Q: What does r2SCAN+rVV10 give for monoclinic RbTm5TeS7 (Cm, monoclinic)?
A: The shear modulus is 25 GPa and the Young's modulus is 63 GPa.

Task: estimate the r2SCAN+U result for La2WO6 (P21/c).
Answer: shear modulus 54 GPa and Young's modulus 143 GPa

Q: What does DFT-r2SCAN give for Sc2PtSi6 (Cmmm)?
A: The shear modulus is 72 GPa and the Young's modulus is 175 GPa.

Task: estimate the r2SCAN+D4 result for Lu2C (Fd-3m).
Answer: shear modulus 52 GPa and Young's modulus 128 GPa